Calculated properties

oxidative addition [Ir(Me-amd)(CO)] + CH<sub>4</sub> → [IrH(Me-amd)(CH<sub>3</sub>)(CO)] in the gas phase, Me-amd: N,N'-dimethylacetamidinate
functional: r2SCAN-D4//ωB97X-D3(BJ)
remark: the same calculation in ωB97M-V missed its lab check on activation energies
singlet TS enthalpy at 298 K with respect to the isolated reactants (step 2 of 2): -77.0 kJ mol⁻¹

RuHCl<sub>3</sub> + BH<sub>3</sub> → RuH<sub>2</sub>Cl<sub>2</sub> + BH<sub>2</sub>Cl (gas-phase ligand exchange)
functional: PW6B95-D3(BJ)//ωB97X-D3(BJ)
remark: not checked against measurements; a ground state's spin is unsure; one step's saddle wasn't found in DFT
ΔH<sub>TS</sub> (T = 298 K, triplet, step 2/2, rel. to separated reactants): -98.9 kJ mol⁻¹

gas-phase H<sub>2</sub> activation by Mo(CH<sub>2</sub>CHCHCH<sub>2</sub>)<sub>2</sub> through oxidative addition to yield MoH<sub>2</sub>(CH<sub>2</sub>CHCHCH<sub>2</sub>)<sub>2</sub>
functional: PW6B95-D3(BJ)//ωB97X-D3(BJ)
remark: the same calculation in ωB97M-V missed its lab check on activation energies; a lower saddle may exist
ΔH<sub>TS</sub> (T = 298 K, triplet, step 2/2, rel. to separated reactants): 16.7 kJ mol⁻¹

gas-phase silylation Ir(hfac)(CO)2 + Si2H6 → Ir(SiH3)(CO)2 + SiH3OC(CF3)(CHC(CF3)(O)), hfac: hexafluoroacetylacetonate
functional: ωB97M-V//ωB97X-D3(BJ)
remark: not checked against measurements
singlet TS enthalpy at 298 K with respect to the isolated reactants (step 2 of 2): 51.1 kJ mol⁻¹

gas-phase oxidative addition CuCp + SiH2Cl2 → CuH(SiHCl2)Cp
functional: r2SCAN-D4//ωB97X-D3(BJ)
remark: the same calculation in ωB97M-V missed its lab check on activation energies; part of the path wasn't followed, so the barrier may be higher
enthalpy of activation at 298 K from the separated reactants, triplet pathway: 95.0 kJ mol⁻¹

gas-phase ligand exchange Ti(N(CH<sub>3</sub>)<sub>2</sub>)4 + SiH<sub>2</sub>Cl<sub>2</sub> → TiH(N(CH<sub>3</sub>)<sub>2</sub>)3 + SiHCl<sub>2</sub>N(CH<sub>3</sub>)<sub>2</sub>
functional: PBE0-D3(BJ)//ωB97X-D3(BJ)
remark: not checked against measurements
singlet TS enthalpy at 298 K with respect to the isolated reactants (step 2 of 2): 26.0 kJ mol⁻¹

MoI<sub>4</sub> + BCl<sub>3</sub> → MoClI<sub>3</sub> + BCl<sub>2</sub>I (gas-phase ligand exchange)
functional: PBE0-D3(BJ)//ωB97X-D3(BJ)
remark: not checked against measurements
ΔH<sub>TS</sub> (T = 298 K, triplet, step 2/2, rel. to separated reactants): 31.3 kJ mol⁻¹

gas-phase ligand exchange NbH3Cp2 + AlCl3 → NbH3CpCl + AlCpCl2
functional: r2SCAN-D4//ωB97X-D3(BJ)
remark: not checked against measurements
singlet TS enthalpy at 298 K with respect to the isolated reactants (step 1 of 2): 65.9 kJ mol⁻¹

gas-phase transfer of the allyl ligand from CpNi(allyl) to SiCl(CH<sub>3</sub>)<sub>3</sub>, yielding CpNiCl and Si(CH<sub>2</sub>CHCH<sub>2</sub>)(CH<sub>3</sub>)<sub>3</sub>
functional: PW6B95-D3(BJ)//ωB97X-D3(BJ)
remark: not checked against measurements; DFT didn't confirm the whole path; part of the path wasn't followed, so the barrier may be higher
enthalpy of the singlet transition state relative to the separated reactants at 298 K: 141.1 kJ mol⁻¹

gas-phase reaction Ru(C2H5)Cp(CO)2 + SiH3NHSiH3 → Ru(N(SiH3)2)Cp(CO)2 + C2H6, second reactant: a molecular model of an imide bridge; surface modeled: silicon nitride
functional: PBE0-D3(BJ)//ωB97X-D3(BJ)
remark: not checked against measurements; one step's saddle wasn't found in DFT
singlet TS enthalpy at 298 K with respect to the isolated reactants (step 1 of 2): 186.3 kJ mol⁻¹

the gas-phase ligand exchange Ru(acac)3 + BH3 → RuH(acac)2 + BH2OC(CH3)(CHC(CH3)(O)), acac: acetylacetonate
functional: ωB97M-V//ωB97X-D3(BJ)
remark: not checked against measurements
ΔH≠ at T = 298 K, doublet spin surface, step 2 of 2, relative to separated reactants: -19.3 kJ mol⁻¹

oxygen atom transfer between Pt(PF<sub>3</sub>)<sub>3</sub> and N<sub>2</sub>O to give PtO(PF<sub>3</sub>)<sub>3</sub> and N<sub>2</sub> in the gas phase
functional: PBE0-D3(BJ)//ωB97X-D3(BJ)
remark: the same calculation in ωB97M-V missed its lab check on activation energies; strong spin-orbit coupling is left out; a far lower saddle may exist
ΔH<sub>TS</sub> (T = 298 K, triplet, step 2/2, rel. to separated reactants): 226.3 kJ mol⁻¹

gas-phase ligand exchange Ir(Me-amd)(CO)2 + SiH3N(CH3)2 → Ir(N(CH3)2)(CO)2 + SiH3N(C(CH3)(NCH3))(CH3), Me-amd: N,N'-dimethylacetamidinate
functional: r2SCAN-D4//ωB97X-D3(BJ)
remark: not checked against measurements; a far lower saddle may exist
singlet TS enthalpy at 298 K with respect to the isolated reactants (step 2 of 2): 63.9 kJ mol⁻¹

protolytic elimination of HF from RhF<sub>6</sub> + HCOOH to form Rh(HCOO)F<sub>5</sub> in the gas phase
functional: r2SCAN-D4//ωB97X-D3(BJ)
remark: the same calculation in ωB97M-V missed its lab check on activation energies
enthalpy of TS 1 of 3 at 298 K relative to the separated reactants, quartet surface: 149.0 kJ mol⁻¹

Co(CH<sub>2</sub>CHCH<sub>2</sub>)(CO)<sub>3</sub> + AlI<sub>3</sub> → CoI(CO)<sub>3</sub> + Al(CH<sub>2</sub>CHCH<sub>2</sub>)I<sub>2</sub> (gas-phase ligand exchange)
functional: PBE0-D3(BJ)//ωB97X-D3(BJ)
remark: not checked against measurements
singlet TS enthalpy at 298 K with respect to the isolated reactants (step 1 of 2): 8.4 kJ mol⁻¹

the gas-phase ligand exchange Ti(CH3)Cl3 + Al(C2H5)3 → Ti(C2H5)Cl3 + Al(C2H5)2(CH3)
functional: ωB97M-V//ωB97X-D3(BJ)
remark: not checked against measurements
singlet TS enthalpy at 298 K with respect to the isolated reactants (step 1 of 2): 11.0 kJ mol⁻¹

ligand exchange between RhH(CO)<sub>4</sub> and SiH<sub>3</sub>N(CH<sub>3</sub>)<sub>2</sub> to give Rh(N(CH<sub>3</sub>)<sub>2</sub>)(CO)<sub>4</sub> and SiH<sub>4</sub> in the gas phase
functional: r2SCAN-D4//ωB97X-D3(BJ)
remark: not checked against measurements; DFT didn't confirm the whole path; part of the path wasn't followed, so the barrier may be higher
enthalpy of the singlet transition state relative to the separated reactants at 298 K: 162.5 kJ mol⁻¹

IrCl(CO)<sub>3</sub> + SiHCl<sub>3</sub> → Ir(SiCl<sub>3</sub>)(CO)<sub>3</sub> + HCl (silylation, gas phase)
functional: PW6B95-D3(BJ)//ωB97X-D3(BJ)
remark: not checked against measurements
singlet TS enthalpy at 298 K with respect to the isolated reactants (step 1 of 2): 45.9 kJ mol⁻¹

Co(CH<sub>2</sub>CHCH<sub>2</sub>)(CO)<sub>3</sub> + TiCl<sub>4</sub> → CoCl(CO)<sub>3</sub> + Ti(CH<sub>2</sub>CHCH<sub>2</sub>)Cl<sub>3</sub> (gas-phase ligand exchange)
functional: r2SCAN-D4//ωB97X-D3(BJ)
remark: not checked against measurements
singlet TS enthalpy at 298 K with respect to the isolated reactants (step 1 of 2): 93.0 kJ mol⁻¹

Co(CH<sub>2</sub>CHCH<sub>2</sub>)(CO)<sub>3</sub> + SiCl<sub>4</sub> → CoCl(CO)<sub>3</sub> + SiCl<sub>3</sub>CH<sub>2</sub>CHCH<sub>2</sub> (gas-phase ligand exchange)
functional: PW6B95-D3(BJ)//ωB97X-D3(BJ)
remark: not checked against measurements
ΔH<sub>TS</sub> (T = 298 K, triplet, step 2/2, rel. to separated reactants): 53.4 kJ mol⁻¹

SiH(CH<sub>3</sub>)<sub>3</sub> + SiCl(CH<sub>3</sub>)<sub>3</sub> → SiHCl(CH<sub>3</sub>)<sub>2</sub> + Si(CH<sub>3</sub>)<sub>4</sub> (gas-phase ligand exchange)
functional: PW6B95-D3(BJ)//ωB97X-D3(BJ)
remark: not checked against measurements
singlet TS enthalpy at 298 K with respect to the isolated reactants (step 1 of 2): 220.3 kJ mol⁻¹

gas-phase addition MoO2(acac)2 + BCl3 → MoO(BCl2O)(acac)2Cl, acac: acetylacetonate
functional: PBE0-D3(BJ)//ωB97X-D3(BJ)
remark: not checked against measurements
singlet TS enthalpy at 298 K with respect to the isolated reactants (step 2 of 2): -19.6 kJ mol⁻¹

the gas-phase protolysis PtF6 + (CH3)2NNH2 → Pt(CH3N(CH3)NH)F5 + HF
functional: PBE0-D3(BJ)//ωB97X-D3(BJ)
remark: the same calculation in ωB97M-V missed its lab check on activation energies; one step's saddle wasn't found in DFT; strong spin-orbit coupling is left out
singlet TS enthalpy at 298 K with respect to the isolated reactants (step 2 of 2): -382.5 kJ mol⁻¹

gas-phase oxidative addition Ru(acac)2(CO) + N2H4 → Ru(acac)2(NH2)2(CO), acac: acetylacetonate
functional: r2SCAN-D4//ωB97X-D3(BJ)
remark: the same calculation in ωB97M-V missed its lab check on activation energies; spin-contaminated
singlet TS enthalpy at 298 K with respect to the isolated reactants (step 2 of 2): 62.8 kJ mol⁻¹